A vacancy of O next to a vacancy of O in monoclinic HfO2 (P21/c) (in its lowest form at each charge) was studied in HSE (remark: the pair may not be bound; the supercell may bias an open shell's anisotropy; not checked against measurements), where its lowest principal value of the elastic dipole tensor for q = +3, E_F = E_VBM (positive = expansive) equals -6.8 eV, its intermediate principal value of the elastic dipole tensor (positive = expansive) for charge state +3, Fermi level at the VBM equals 4.2 eV and its maximum principal elastic dipole, charge +3, E_F − E_VBM = 0 (positive for expansion) equals 6.9 eV.
The complex formed by an interstitial F atom and an interstitial O atom (Fᵢ–Oᵢ) in 4H-SiC (P6₃mc, no. 186) (lowest-energy configuration for each charge state) was studied in r²SCAN (remark: not checked against measurements), where its lowest principal value of the elastic dipole tensor for q = +1, E_F = E_VBM (positive = expansive) equals 16.2 eV, its intermediate principal value of the elastic dipole tensor (positive = expansive) for charge state +1, Fermi level at the VBM equals 19.8 eV and its maximum principal elastic dipole, charge +1, E_F − E_VBM = 0 (positive for expansion) equals 36.0 eV.